[r²SCAN] CaTiO3 (calcium titanium oxide) (Pm-3m), cell parameters taken from CaZrO3 (remark: doubtful): electron effective mass m* = 0.71 m_e
[r²SCAN] Ge2SiC (P3m1), (0001) in-plane biaxial strain of +3% (remark: doubtful): density of states within about 0.2 eV of the Fermi energy = 0.082 states/eV per atom
[DFT-LDA] Cs2PbCdBr6 (Pmm2): orientationally averaged effective hole mass (harmonic average) = 0.213 m_e
[GGA-PBEsol] tetragonal diruthenium trisilicide, (001) in-plane biaxial strain of -0.75%: strain along the (001) plane normal = 0.635 %
[PET-MAD-S 1.6 (machine-learned potential)] YInN2 (P4/nmm): formation enthalpy = -0.99 eV/atom
[GGA-PBEsol] CoAg (P-6m2), (11-20) in-plane biaxial strain of -3% (remark: doubtful): E(ε) − E(0) = 18.23 meV atom⁻¹
[PBE+U] MgAg5VO6 (P-31c): maximum local spin moment = 0.000 μB
[r²SCAN] ordered GaP0.2As0.6Sb0.2 (R3m), cell parameters taken from In5PAs3Sb: calculated energy band gap = 0.00 eV